Calculated properties

[r2SCAN+rVV10 with HSE06 band edges] Mg3HgSe4 [P-43m], Li on Mg's site, in the growth that favours it most: formation energy at the VBM for charge state +1 = 0.59 eV, formation energy at the VBM for charge state 0 = 1.01 eV, formation energy at the VBM for charge state -1 = 1.65 eV